Calculations on wurtzite CdS (P6₃mc) in which 2.78% of the Cd sites hold In, a dopant density of 5.5×10²⁰ cm⁻³ (periodically repeated neutral impurity, at the pure host's r2SCAN+rVV10 lattice constants, SOC not included) with DFT (r2SCAN) (remark: the same calculation in HSE06 missed its lab check) yield a Moss–Burstein shift from rigid-band filling of the pure host to the same electron concentration of 1.090 eV, a rigid-band electron optical effective mass of the undoped host at equal carrier density of 0.375 m0 and an unscreened plasma energy of the undoped host in the rigid-band approximation at the same electron concentration of 1.43 eV.
With r²SCAN with HSE06 band edges, we obtain for C on Al's site in InAlP2 in P-4m2 (remark: this method missed its lab check) a highest stable charge state of 1 e and a lowest stable charge state of -1 e.
Calculations on a La dopant on an Al site neighboring a Mg dopant on an Al site in α-Al$_2$O$_3$ in R-3c (charge 0, spin 1/2, about C1 symmetry, nucleus: Mg with 6 O at 1.89 to 2.27 Å, part of the defect, 2.27 Å from the atom with the most spin) with PBEsol on HSE06 geometries (remark: the sign means little, as η is near 1) yield a ²⁵Mg quadrupolar coupling constant C$_Q$ of 8.20 MHz.
Calculations on an O atom (in Cl2H2O2W; bonded to H and W; accepting an H bond from O; one of 2 alike) of the adsorbed product of the step O-WCl3(OH)* + H2O → O-WCl2(OH)2* + HCl (earlier: WCl5 binds at O-H and loses Cl as HCl, then H2O replaces the grafted group's Cl with OH, releasing HCl) on α-cristobalite SiO2(101) with 4.9 single silanols per nm² (coverage 0.61 per nm²) with r²SCAN ΔSCF on r²SCAN+rVV10 geometries (remark: not checked against measurements; the product may have lower forms) yield a shift in O 1s core ionisation energy relative to oxygen attached to 2 H in H$_2$O gas of -2.02 eV, an initial-state O 1s chemical shift referenced to O bonded to 2 H atoms in the free H$_2$O molecule of 1.00 eV and a screening contribution to the O 1s binding energy shift with respect to O bound to 2 H atoms in gaseous H$_2$O of -3.02 eV.
Calculations on an O atom (bonded to 2 In and 2 Ga; 2.68 Å from the defect) at an O vacancy holding one H (charge -1; as H on metal; the missing O was bonded to 3 Ga; nearest metals Ga at 1.9 Å, Ga at 2.2 Å, Ga at 2.5 Å, Ga at 2.5 Å and Ga at 2.9 Å) in a-InGaO (In:Ga = 1:2) with HSE06 on r²SCAN geometries (remark: such values missed their lab check; a learned potential made the glass; metals trap two of the electrons, and in HSE06 such forms are almost never as stable as charge +1; includes a lasting rearrangement of the glass) yield a NQCC C_Q for ¹⁷O of -1.98 MHz.
With LAK on r²SCAN geometries, we obtain for Zn$_2$SnO$_4$ (P$_{4122}$) doped with 1.5×10^21 cm^-3 Ce on Zn sites (6.25% substitution) (neutral dopants periodically arranged on sites of symmetry 2 with 4-fold oxygen coordination, undoped lattice constants from r2SCAN, SOC omitted) (remark: not checked against measurements) a change in energy with doping of the lowest level split from the top of the valence band, for minority spin of -0.168 eV, a minority-spin spectral weight carried by the lowest level arising from the splitting of the valence band maximum (VBM) of 18 %, a shift of the second-lowest minority-spin VBM-derived level upon doping of -0.102 eV, a minority-spin spectral weight of the second-lowest level of the split valence band edge of 17 %, a doping-induced shift of the third-lowest split valence-band-edge level in the minority-spin channel of -0.008 eV and a weight in the minority-spin spectral function of the third-lowest split valence-band-edge level of 55 %.
Calculations on atomic silicon adsorbed on the (0001) surface of Ru in P6$_3$/mmc (unreconstructed vicinal (01-19) surface with alternating A and B steps, mean terrace width 10.5 Å, Si in an hcp site at the close-packed B step (triangular microfacet), bound to 1 step-edge and 2 terrace Ru atoms, one Si per 8.1 Å of step length) with DFT (PBEsol) yield a vertical position with respect to the bulk-terminated step edge (positive upward) of 1.62 Å, a lateral distance from the unrelaxed step edge (positive towards the lower terrace) of -1.53 Å and a nearest Si–Ru separation of 2.34 Å.
Calculations on vacancy-assisted Ga migration in MoP in P-6m2 (occupying the P lattice site, associated with a missing P atom) with optB86b-vdW on r²SCAN geometries (remark: not checked against measurements) yield an impurity–vacancy binding energy (positive if attractive) of 0.00 eV.